{"compound": "InGaZnO4 (amorphous, low density, 5.24 g/cm³)", "system": "O atom (neighbours Zn at 1.90 Å (which has 4 O), In at 2.02 Å (4 O), In at 2.18 Å (6 O); 2.43 Å from the defect) at interstitial H (charge 0; as H on metal; nearest metals Zn at 1.8 Å, In at 2.4 Å, Zn at 2.6 Å, In at 2.7 Å and Zn at 2.8 Å)", "method": "r²SCAN", "remark": "a learned potential made the glass; the structure isn't a minimum in HSE06; this form is never the stable one in HSE06", "¹⁷O isotropic hfcc [MHz]": -23.3, "smallest-magnitude principal value of the ¹⁷O hyperfine tensor [MHz]": 5.4, "¹⁷O hyperfine principal value (intermediate in magnitude) [MHz]": 5.7, "largest-magnitude principal value of the ¹⁷O hyperfine tensor [MHz]": -81.2}